Q: What does HSE06 with spin–orbit coupling give for mobile holes (h⁺) in paraelectric Sn2P2S6?
A: The Seebeck coefficient at 900 K and a carrier concentration of 1e+18 cm⁻³ is 723 μV/K, the Seebeck coefficient at 900 K and a carrier concentration of 1e+19 cm⁻³ is 524 μV/K, the Seebeck coefficient at 900 K and a carrier concentration of 1e+20 cm⁻³ is 327 μV/K and the Seebeck coefficient at 900 K and a carrier concentration of 1e+21 cm⁻³ is 137 μV/K.

Q: What does HSE06 with spin–orbit coupling give for mobile holes (h⁺) in Ba3 Ga4 O9 (space group P-1, triclinic) (remark: The holes are so heavy that they may hop rather than move in bands, which the calculation assumes)?
A: The Seebeck coefficient at 900 K and a carrier concentration of 1e+18 cm⁻³ is 836 μV/K, the Seebeck coefficient at 900 K and a carrier concentration of 1e+19 cm⁻³ is 637 μV/K, the Seebeck coefficient at 900 K and a carrier concentration of 1e+20 cm⁻³ is 439 μV/K and the Seebeck coefficient at 900 K and a carrier concentration of 1e+21 cm⁻³ is 242 μV/K.

Q: What does HSE06 with spin–orbit coupling give for mobile holes (h⁺) in Ca4 F10 Mg1 (space group I4/m, tetragonal)?
A: The Seebeck coefficient at 900 K and a carrier concentration of 1e+18 cm⁻³ is 871 μV/K, the Seebeck coefficient at 900 K and a carrier concentration of 1e+19 cm⁻³ is 673 μV/K, the Seebeck coefficient at 900 K and a carrier concentration of 1e+20 cm⁻³ is 475 μV/K and the Seebeck coefficient at 900 K and a carrier concentration of 1e+21 cm⁻³ is 279 μV/K.

Q: What does r²SCAN with spin–orbit coupling give for electron transport in Ba4 O10 Pt1 Ti2 (space group Cmce, orthorhombic)?
A: The Seebeck coefficient at 900 K and a carrier concentration of 1e+18 cm⁻³ is -747 μV/K, the Seebeck coefficient at 900 K and a carrier concentration of 1e+19 cm⁻³ is -549 μV/K, the Seebeck coefficient at 900 K and a carrier concentration of 1e+20 cm⁻³ is -350 μV/K and the Seebeck coefficient at 900 K and a carrier concentration of 1e+21 cm⁻³ is -149 μV/K.

Q: What does r²SCAN with spin–orbit coupling give for holes in Cu2MgSiSeS3 (space group Cm)?
A: The Seebeck coefficient at 900 K and a carrier concentration of 1e+18 cm⁻³ is 807 μV/K, the Seebeck coefficient at 900 K and a carrier concentration of 1e+19 cm⁻³ is 609 μV/K, the Seebeck coefficient at 900 K and a carrier concentration of 1e+20 cm⁻³ is 412 μV/K and the Seebeck coefficient at 900 K and a carrier concentration of 1e+21 cm⁻³ is 223 μV/K.

Q: What does HSE06 with spin–orbit coupling give for mobile holes (h⁺) in O3 Tl4 (space group P21/m, monoclinic)?
A: The Seebeck coefficient at 900 K and a carrier concentration of 1e+18 cm⁻³ is 690 μV/K, the Seebeck coefficient at 900 K and a carrier concentration of 1e+19 cm⁻³ is 508 μV/K, the Seebeck coefficient at 900 K and a carrier concentration of 1e+20 cm⁻³ is 314 μV/K and the Seebeck coefficient at 900 K and a carrier concentration of 1e+21 cm⁻³ is 139 μV/K.

Q: What does r²SCAN with spin–orbit coupling give for mobile holes (h⁺) in In1 N1 Ni3 (space group Pm-3m, cubic) (remark: The undoped crystal's own electrons and holes change the coefficient by 10 μV/K or more up to 10²¹ per cm³ at 300 K, up to 10²¹ at 600 K and up to 10²¹ at 900 K, and the second set's often at heavier doping and lower temperature too. Those values hang on the overlap, and on giving electrons and holes the same relaxation time. r2SCAN can close a real gap. HSE06 gives these bands no gap)?
A: The Seebeck coefficient at 900 K and a carrier concentration of 1e+18 cm⁻³ is 12 μV/K, the Seebeck coefficient at 900 K and a carrier concentration of 1e+19 cm⁻³ is 12 μV/K, the Seebeck coefficient at 900 K and a carrier concentration of 1e+20 cm⁻³ is 12 μV/K and the Seebeck coefficient at 900 K and a carrier concentration of 1e+21 cm⁻³ is 14 μV/K.

Q: What does r²SCAN with spin–orbit coupling give for mobile holes (h⁺) in S1 Sc1 Se1 (space group P-1, triclinic)?
A: The Seebeck coefficient at 900 K and a carrier concentration of 1e+18 cm⁻³ is 670 μV/K, the Seebeck coefficient at 900 K and a carrier concentration of 1e+19 cm⁻³ is 482 μV/K, the Seebeck coefficient at 900 K and a carrier concentration of 1e+20 cm⁻³ is 287 μV/K and the Seebeck coefficient at 900 K and a carrier concentration of 1e+21 cm⁻³ is 115 μV/K.

Task: estimate the r²SCAN with spin–orbit coupling result for mobile holes (h⁺) in O3 Sn1 Tl2 (space group Pnma, orthorhombic).
Answer: Seebeck coefficient at 900 K and a carrier concentration of 1e+18 cm⁻³ 676 μV/K, Seebeck coefficient at 900 K and a carrier concentration of 1e+19 cm⁻³ 479 μV/K, Seebeck coefficient at 900 K and a carrier concentration of 1e+20 cm⁻³ 281 μV/K and Seebeck coefficient at 900 K and a carrier concentration of 1e+21 cm⁻³ 90 μV/K

Task: estimate the HSE06 with spin–orbit coupling result for mobile holes (h⁺) in Ge1 K1 S4 Y1 (space group P21, monoclinic).
Answer: Seebeck coefficient at 900 K and a carrier concentration of 1e+18 cm⁻³ 705 μV/K, Seebeck coefficient at 900 K and a carrier concentration of 1e+19 cm⁻³ 507 μV/K, Seebeck coefficient at 900 K and a carrier concentration of 1e+20 cm⁻³ 311 μV/K and Seebeck coefficient at 900 K and a carrier concentration of 1e+21 cm⁻³ 134 μV/K

Q: What does HSE06 with spin–orbit coupling give for mobile holes (h⁺) in Ag1 Ba1 La1 S1 Te2 (space group Cmcm, orthorhombic)?
A: The Seebeck coefficient at 900 K and a carrier concentration of 1e+18 cm⁻³ is 647 μV/K, the Seebeck coefficient at 900 K and a carrier concentration of 1e+19 cm⁻³ is 449 μV/K, the Seebeck coefficient at 900 K and a carrier concentration of 1e+20 cm⁻³ is 256 μV/K and the Seebeck coefficient at 900 K and a carrier concentration of 1e+21 cm⁻³ is 101 μV/K.

Task: estimate the r²SCAN with spin–orbit coupling result for mobile holes (h⁺) in Cl1 La1 Nb2 O7 Rb2 (space group P4/mmm, tetragonal).
Answer: Seebeck coefficient at 900 K and a carrier concentration of 1e+18 cm⁻³ 847 μV/K, Seebeck coefficient at 900 K and a carrier concentration of 1e+19 cm⁻³ 649 μV/K, Seebeck coefficient at 900 K and a carrier concentration of 1e+20 cm⁻³ 451 μV/K and Seebeck coefficient at 900 K and a carrier concentration of 1e+21 cm⁻³ 253 μV/K